Compound	Space group	System	Method	Result	measured
RbLaSnBr₆	#149	-	HSE03	computed bandgap energy 4.08 eV	-
B8 magnesium telluride	-	ε_biax = +1.5% in the (0001) plane, all other strains zero	HSE06 hybrid DFT	computed bandgap energy 1.39 eV	unstrained MgTe (phase not stated): band gap = 3.49 eV
NiGa₂Al₆	#189	-	PET-OMat-S (machine-learned potential)	average volume per atom 16.2 Å^3/atom	-
InGa₅P₃Sb₃	#156	under 2 GPa pressure	GGA-PBEsol	average volume per atom 24.2 Å^3/atom	-
Li₄TiSnN₄	#12	-	GGA-PBEsol	transverse sound velocity vt of the polycrystalline aggregate 4.766 km/s; Debye temperature (elastic) 742.0 K	-
ordered Mg₀.₂Zn₀.₈S₀.₆Se₀.₄	#160	+3.6% axial strain in the [11̄00] direction	r2SCAN meta-GGA	elastic strain energy 6.993 meV atom⁻¹; σ (uniaxial, tension positive) 2.939 GPa	-
TiNi₂	#227	-	PET-OMat-S (machine-learned potential)	average volume per atom 12.5 Å^3/atom	-
Bi₅SbWO₁₂	#1	-	GGA-PBEsol	B0 79 GPa	-